| crystal | space group | case | theory | remark | electron work function [eV] |
|---|---|---|---|---|---|
| CaMgLa2(110) | P4mm, #99 | film 10.4 angstroms in thickness | HSE06 | - | 2.80 |
| FeCo4Ge(110) | C2/m, #12 | film 12.6 angstroms in thickness | PBEsol | - | 4.46 |
| Ti5Ru6Al | Immm | (001) surface, 12.9 Å film | PBEsol | - | 4.63 |
| Pd3Cu(0001) | P6_3/mmc, #194 | film 8.9 angstroms in thickness | LDA | - | 5.50 |
| IrAuSn4 | - | (101)-oriented slab, ≈11-Å-thick layer, film plane {111} in the underlying cubic frame, outermost Sn exchanged for In | HSE06 | - | 4.20 |
| Sc3Zr | P4/mmm | (110) surface, 4.5 Å film | LDA | - | 2.62 |
| CuSn2As3(010) | Cc, #9 | film 12.4 angstroms in thickness | r2SCAN+D3(BJ) | - | 4.57 |
| Fe7Co | Fmmm | (110) surface, 9.9 Å film | r2SCAN | doubtful | 4.89 |
| Y5Bi4Se(100) | I4/m, #87 | film 19.4 angstroms in thickness | vdW-DF-cx | - | 3.38 |
| Y2RuF2(101) | I4/mmm, #139 | film 13.5 angstroms in thickness | vdW-DF2 | - | 3.88 |
| Zr8N2O3(110) | C2/m, #12 | film 16.4 angstroms in thickness | vdW-DF-cx | - | 2.55 |
| CrB-type YGe(110) | Cmcm, #63 | film 3.9 angstroms in thickness | HSE06 | - | 2.65 |